ordered ZnTe0.125S0.875 in F-43m, #216 by DFT-HSE06 -> average volume per atom 21.0 Å³ per atom
MgSb4Se7 in P-3m1, #164 by r2SCAN+rVV10 -> crystal density 5.62 g/cm^3, formation energy with respect to competing phases 23 meV atom⁻¹, E_coh 3.11 eV atom⁻¹
Li2AuGa in F-43m, #216, (210)-oriented surface by DFT-r2SCAN -> work function φ 3.49 eV
SiSe in Cmc21, #36, temperature: 600, bands: hse06, carriers: holes, doping: 19 by strained cells' stresses (r2SCAN) -> longitudinal elastic modulus (AMSET input) 43 GPa
perovskite MnVO3 by derived from Berry phases for the Born charges (r2SCAN+U) -> largest principal value of Z*(V) 7.79 e
ScTi2N2 in R-3m, #166 by DFT-r2SCAN -> shear modulus 103 GPa, Young's modulus E 262 GPa
hcp Tm, (20-21)-oriented surface by r2SCAN+rVV10 -> γ_surf 1.30 J/m^2
AlSiTe in R-3m, #166 by DFT-r2SCAN -> crystal density 3.61 g/cm^3, formation energy with respect to competing phases 1 meV atom⁻¹, E_coh 3.82 eV atom⁻¹
Cu6MnTaSe8 in F-43m, #216 by DFT-HSE06 -> calculated bandgap energy 0.57 eV
Ca3ZnO4 in Cm by DFT-HSE06 -> calculated bandgap energy 3.78 eV
Mg4Au2In5 in P2/m, #10, (10-1)-oriented surface by DFT-r2SCAN -> γ_surf 0.61 J/m^2
BiBO3 in P21/c, #14 by r2SCANh -> calculated minimum direct band gap 4.44 eV, crystal density 6.80 g/cm^3, formation energy with respect to competing phases 0 meV atom⁻¹